ωB97M-V/C-PCM//B3LYP-D4 run on F⁻ attack in aqueous solution that breaks the Si–Si bond of Si(OH)2-Si on a (100)-type edge of a ten-atom silicon cage passivated with hydrogen, 3 additional explicit water molecules, 1 M etchant, associative mechanism (remark: this method missed its lab check) finished: G_rel of the product complex (25 °C, reference: infinitely separated reactants) = -63.6 kJ mol⁻¹
ωB97M-V/SMD//B3LYP-D4 with no outer waters run on [ZnF3(OH)]²⁻ in aqueous solution, tetrahedral shape, 2S + 1 = 1 finished: E_HOMO = -9.866 eV, energy of the lowest unoccupied molecular orbital (which may be diffuse) = 0.966 eV, gas-to-solution transfer energy (continuum solvent model) = -906.9 kJ mol⁻¹, μ about the COM = 2.36 D
HSE run on tantalum(V) nitride (space group Cmcm), boron atom occupying a nitrogen lattice site, 4c site, 4-fold coordinated by tantalum, average site–Ta distance 2.14 Å finished: shortest B–N separation, defect charge 0 = 1.44 angstrom, off-center displacement of B (charge state 0) = 2.20 angstrom, shortest B–Ta separation, defect charge -2 = 2.09 angstrom, off-center displacement of B (charge state -2) = 0.05 angstrom
r²SCAN run on amorphous Ga-Zn oxide (Ga:Zn = 5:1), Ga atom (bonded to 5 O; 3.93 Å from the defect) at an O vacancy holding two H (charge 0; as two H on metals; the missing O was bonded to 3 Ga; nearest metals Ga at 1.6 Å, Ga at 2.0 Å, Ga at 2.1 Å, Ga at 3.5 Å and Ga at 3.5 Å) (remark: such values missed their lab check; a learned potential made the glass; the sign means little, as η is near 1) finished: ⁷¹Ga NMR quadrupolar coupling parameter C_Q = -15.1 MHz, quadrupolar asymmetry parameter η_Q = 0.96
r2SCAN+rVV10 run on monoclinic HfO2, space group P21/c, with Y on 6.25% and Nb on 6.25% of cation sites, Hf28Y2Nb2O64 SQS supercell, one configuration, matched to the polar phase's (001) plane at -2% biaxial strain, own lowest-energy orientation finished: ECN of Y = 6.7, mean bond length around Y = 2.223 angstrom, ECN of Hf = 6.6, mean bond length around Hf = 2.108 angstrom, ECN of Nb = 6.3, mean bond length around Nb = 2.025 angstrom
optB88-vdW//rev-vdW-DF2 run on the reaction Si2H6* → SiH3SiH2* + H* on Mo(111) (remark: the same calculation in rev-vdW-DF2 missed its lab check; it probably has a faster way to split) finished: barrier height from the adsorbed reactant to the transition state = 0.04 eV, transition-state energy relative to the gas-phase reactant = -1.84 eV
B2GP-PLYP-D3(BJ)//ωB97X-D3(BJ) run on gaseous AlMeEt, name: ethyl(methyl)aluminium (remark: not checked against measurements) finished: first vertical ionization energy = 6.87 eV, vertical electron affinity (VEA) = 0.56 eV, EA_ad = 0.85 eV, vertical detachment energy (VDE) of the anion = 1.07 eV
r2SCAN+rVV10 run on Ta_W in freestanding 1L WSe2 (2H phase, biaxial strain ε = +2%) (remark: depends on the cell's size; such values missed their lab check) finished: charge-state transition level (0/1+) referenced to the VBM = -0.25 eV, charge-state transition level (0/1+) under the CBM = 1.70 eV, charge-state transition energy E(+1/0) on the absolute vacuum scale = -5.68 eV
RPBE//rev-vdW-DF2 run on the reaction Ir(acac)(CO)2(g) + 19/2 O3(g) → Ir(s) + 3 CO2(g) + 4 CO(g) + 19/2 O2(g) + 7/2 H2O(g), acac: acetylacetonate (remark: this method missed its lab check, putting depositions too far uphill) finished: E_elec(products) − E_elec(reactants) = -29.93 eV, Gibbs free energy change at 200 °C for gaseous reactants and products each at 1 bar = -36.73 eV, Gibbs free energy change at 300 °C for gaseous reactants and products each at 1 bar = -38.12 eV, Gibbs free energy change at 400 °C for gaseous reactants and products each at 1 bar = -39.48 eV
PBE0-D3(BJ) run on gaseous In(hfac), hfac: hexafluoroacetylacetonato finished: In-O bond length (central atom to ligand) = 2.292 angstrom, IAO atomic charge at the In centre = 0.58 e, Bader partial charge on the In centre = 0.81 e
r2SCAN+rVV10 run on monoclinic P21/c ZrO2 doped with 18.8% Ge on the cation sites, zero external stress, random alloy modelled by one Zr26Ge6O64 SQS (remark: not checked against measurements; the monoclinic phase is strongly distorted) finished: smallest pseudocubic lattice constant = 5.058 angstrom, intermediate-length cell edge in the pseudocubic setting = 5.078 angstrom, longest pseudocubic lattice constant = 5.378 angstrom
scalar-relativistic PBE0 run on Ca–Te pair (neutral atoms, isolated), lowest electronic state found, relative to the separated-atom limit (remark: not checked against measurements) finished: interaction energy at a separation of 1.2 Å = 84.11 eV, interaction energy at a separation of 1.3 Å = 57.47 eV, interaction energy at a separation of 1.4 Å = 39.43 eV, interaction energy at a separation of 1.5 Å = 27.13 eV, interaction energy at a separation of 1.6 Å = 18.67 eV, interaction energy at a separation of 1.8 Å = 7.882 eV
r2SCAN+rVV10 run on adsorbed Co monomer on I-modified Cu(100) (¼ ML I) (remark: not checked against measurements; the added element's arrangement is assumed) finished: minimum activation energy for surface diffusion by hopping = 0.577 eV
GGA-PBEsol run on Ru2Si (space group Pnma), chlorine atom occupying a silicon lattice site (remark: not checked against measurements) finished: formation energy above that of the most favorable Cl site, at the Ru-rich extreme where the formation energy of a native defect falls to zero = 0.00 eV, formation energy above that of the most favorable Cl site, at the Si-rich extreme where the formation energy of a native defect falls to zero = 1.16 eV, E_f − E_f,min for Cl sites at mid-range chemical potentials = 0.14 eV
RPBE run on single Rh adatom at an Ni-substituted B-type step of Rh(111), with every second edge atom replaced by Ni (remark: the same calculation in r2SCAN+rVV10 missed its lab check on metal adatoms; functionals disagree on its spin; the slab's magnetism may be an artefact; the added element's arrangement is assumed) finished: atomic adsorption energy at the ascending step edge, relative to the free atom (negative if bound) = -4.379 eV
HSE06 ΔSCF on r2SCAN geometries run on cubic diamond (carbon), complex of aluminum on a lattice site and a hydrogen interstitial, charge 0, atom: Al with 1 H at 1.45 Å and 6 C at 1.72 to 2.34 Å, part of the defect (remark: such values missed their lab check, which had only other elements) finished: Al 2p BE shift referenced to the aluminum-on-carbon defect with charge -1 = 2.46 eV
PBE0-D3(BJ) run on gas-phase reaction CrI → Cr + I finished: R(Cr-I_LG) in the reactant, LG = leaving group = 2.542 angstrom, Wiberg-Mayer bond order to the leaving group (total) = 0.79, relaxed bond stiffness (inverse compliance) of the bond being cleaved = 135 N/m, net charge on the dissociating ligand in the undissociated reactant from Bader analysis = -0.60 e, unrelaxed electronic dissociation energy = 279 kJ mol⁻¹
HSE run on HfO2 on Si(001), interface 1, the upper (001) face of Si against HfO2 (remark: one small model of the interface; this method missed its lab check) finished: hole barrier from Si into amorphous HfO2 (VBM of Si minus VBM of amorphous HfO2) = 2.17 eV, conduction band step going from Si up to amorphous HfO2 = 2.26 eV
r²SCAN run on low-density amorphous structure of InGaZnO4 at 5.24 grams per cubic centimetre, In atom (bonded to 5 O; 3.00 Å from the defect) at interstitial H (charge -1; as H on metal; nearest metals Ga at 1.5 Å, Zn at 2.7 Å, Ga at 2.8 Å, Ga at 3.0 Å and In at 3.0 Å) (remark: not checked against measurements; a learned potential made the glass; usually not the lowest form at this charge; without the cell's charged background, about 0.2 eV higher per unit of positive charge; with the core hole its sign may differ) finished: In 1s XPS binding energy shift (initial-state approximation) referenced to the mean of all In sites in the defect-free film = 0.37 eV, In 1s BE shift (initial state only, same atom, defective minus pristine) = 0.41 eV
a mean-field microkinetic model on RPBE//rev-vdW-DF2 (worse than guessing on published processes) run on thermal ALD of Ni2Si on Ni-terminated δ-Ni2Si(100) (axes b < a < c) from Ni(CH2CHCH2)Cp, then SiH4, then H2, doses: 10 Pa for 2 s then 100 Pa for 10 s then 100 Pa for 10 s, with 5 s purges (remark: this model missed its lab check; growth from the precursor alone may be false; the precursor already loosens a ligand as it lands; the model has no sink for the precursor's carbon, so any that stays limits growth; saturation is unsure, as dense layers rebuild the surface; self-limited growth, off the film's composition) finished: net Ni atom uptake per ALD cycle at 400 °C = 1.7 atoms/nm², net Si atom uptake per ALD cycle at 400 °C = 3.4 atoms/nm²
HSE06 (partly with r2SCAN force constants) + T-matrix and Boltzmann transport run on 4H-silicon carbide, palladium atom occupying a carbon lattice site, 4H polytype, C(h) site, q = +2, no phonon-carrier scattering, defect concentration 1×10²⁰ cm⁻³, directionally averaged (remark: the same calculation in r2SCAN missed its lab check on dopants that give free carriers; the defect's scattering is probably a little low; from a small supercell, whose images affect the defect strongly) finished: lattice thermal conductivity (T = 300 K, boundary mean free path Λ_b = 20 nm) = 25.6 W/m-K, lattice thermal conductivity (T = 300 K, boundary mean free path Λ_b = 100 nm) = 57.7 W/m-K, lattice thermal conductivity (T = 300 K, boundary mean free path Λ_b = 1000 nm) = 108 W/m-K
B2GP-PLYP-D3(BJ)//ωB97X-D3(BJ) run on unimolecular decomposition of AlHBr2(g) to AlHBr(g) and Br(g) (remark: not checked against measurements) finished: bond dissociation energy D_0 = 4.27 eV
ωB97M-V//ωB97X-D3(BJ) run on gaseous CF3CCCF2 (remark: not checked against measurements) finished: EA_ad = 2.25 eV
CCSD(T)//PBE0-D3(BJ) run on gas-phase reaction Hf(NMe2)3(NEtMe) → Hf(NMe2)3 + NEtMe (remark: not checked against measurements) finished: BDE_298 = 399.3 kJ mol⁻¹
r2SCAN-D4//ωB97X-D3(BJ) run on gas-phase DEA pathway from CH2FCHF2 to F plus a CH2FCHF⁻ ion consisting of weakly bound subunits, parent molecule: 1,1,2-trifluoroethane (remark: not checked against measurements) finished: 0 K thermochemical limit for the reaction = 2.98 eV
r2SCAN+rVV10 run on tetragonal (P42/nmc) ZrO2 with Be on 3.12% of the cation sites and compensating vacancies on 1.56% of the O sites, clamped to the polar phase's (111) plane at +2% biaxial strain, in its own lowest orientation, one quasi-random Zr31BeO63 cell (remark: not checked against measurements; the tetragonal cell is distorted, and is tetragonal only on average) finished: mean electronic dielectric constant = 4.96
HSE06-D3(BJ)//r2SCAN+rVV10 run on non-crystalline Al2O3 with 7.2 surface OH groups per square nanometer, reaction O-H* + Mo(NtBu)2(NMe2)2 → O-Mo(NtBu)2(NMe2)* + HNMe2 (Mo(NtBu)2(NMe2)2 = bis(tert-butylimido)bis(dimethylamido)molybdenum) at a full inhibitor layer of bis(dimethylamino)dimethylsilane (bound by SiMe2(NMe2)2 + H* → SiC4H12N* + C2H7N; 1.8 per nm²), simulation cell cross-section 1.11 nm² (remark: not checked against measurements; an unconfirmed saddle; one patch of a glass that a learned potential made; the slab has a lower form) finished: energy of the transition state with respect to the separated reactants = 0.53 eV, increase in TS energy caused by the inhibitor, relative to the uninhibited surface, each at its best site = 1.74 eV
r2SCAN+rVV10 run on Gd/Ta co-doped tetragonal ZrO2 (P42/nmc) with 6.25% Gd and 6.25% Ta on the cation sites, zero external stress, random alloy modelled by one Zr28Gd2Ta2O64 SQS finished: V/N_cation = 33.90 Å^3
r2SCAN+rVV10 run on AlN(10-10) (clean surface), C atom (in C4H12NSi; bonded to 3 H and N; one of 2 alike) of reacted SiMe3(NMe2) (split into C4H12NSi (on Al and N) and CH3 (on Al)), coverage 1.08 × 10¹⁴ cm⁻² (remark: other products may be lower) finished: r(C-H) = 1.09 angstrom, r(C-N) = 1.49 angstrom, height relative to the topmost heavy atom of the surface before adsorption = 2.5 angstrom
optB88-vdW//rev-vdW-DF2 run on surface dissociation step CH3C(CH2)OH* + * → CH3C(CH)OH* + H* on Al/Rh-terminated RhAl(110) (remark: the same calculation in rev-vdW-DF2 missed its lab check) finished: barrier height from the adsorbed reactant to the transition state = 0.57 eV, transition-state energy relative to the gas-phase reactant = -0.48 eV
ωB97X-D3(BJ) run on gas-phase reaction Si(CH3)3(NHSi(CH3)3) + cyclo[OSiH2OSiH2OSiH2OSiH2] → Si(CH3)3(NHSiH2OSiH2OSiH2OSiH2OSi(CH3)3), second reactant: a molecular model of a siloxane ring of four Si; surface modeled: silica finished: product Si-N distance for the bond that was broken = 3.93 angstrom, BO_Mayer(Si–N) of the broken bond in the product = 0.00, newly formed Si–O bond distance in the product = 1.67 angstrom, Mayer bond order between the newly bonded Si and O atoms in the product = 0.99, newly formed Si–N bond distance in the product = 1.70 angstrom, Mayer bond order between the newly bonded Si and N atoms in the product = 1.15
binary-encounter-Bethe (BEB) theory on Hartree-Fock orbitals with an ωB97M-V threshold run on gaseous TaCl(NH2), name: amidochlorotantalum (remark: not checked against measurements; Hartree-Fock's electronic state may differ from DFT's; a ground state's spin is unsure; spin-contaminated) finished: electron-impact TICS at 8 eV = 0.0873 Å², electron-impact TICS at 10 eV = 0.676 Å², electron-impact TICS at 12 eV = 1.37 Å², electron-impact TICS at 15 eV = 2.95 Å², electron-impact TICS at 20 eV = 5.50 Å², electron-impact TICS at 30 eV = 8.59 Å²